Calculated properties

Compound, System, Method, Remark, Result
"substrate-free ZrO2 film with a thickness of 6 cation layers, cut parallel to the (101) plane of the polar Pca21 crystal", "polar axis: c, supercell: 1×2, negative-to-positive face transfer: 1 O²⁻ per 74 Å²", one-shot HSE06 on r²SCAN+rVV10 orbitals and geometries, not checked against measurements, surface energy σ (mean of both faces) 1.62 J/m2; relative energy ΔE referenced to monoclinic P21/c bulk 687.1 meV per cation; ΔE_bulk of the parent phase relative to the m-phase (P21/c) 62.4 meV per cation; ΔE per added surface charge pair vs. the bare slab (ΔE < 0 is favorable) -0.663 eV; shift in bulk-based ionization potential from the bare-slab value (averaged over both surfaces) 0.15 eV
"m-HfO2 (011) slab in vacuum (P21/c, 12 cation layers)", bare surfaces, PBEsol on r²SCAN+rVV10 geometries, not checked against measurements, surface energy σ (mean of both faces) 1.63 J/m2; relative energy ΔE referenced to monoclinic P21/c bulk 316.8 meV per cation; magnitude of the vacuum-level offset between the two faces 0.00 eV
"m-Hf0.5Zr0.5O2 (001) slab in vacuum (P21/c, 6 cation layers)", "2×1 slab model, Hf and Zr on alternating atomic planes, nothing adsorbed", one-shot HSE06 on r²SCAN+rVV10 orbitals and geometries, not checked against measurements, surface energy σ (mean of both faces) 1.53 J/m2; relative energy ΔE referenced to monoclinic P21/c bulk 423.4 meV per cation; ΔE_bulk of the parent phase relative to the m-phase (P21/c) 0.1 meV per cation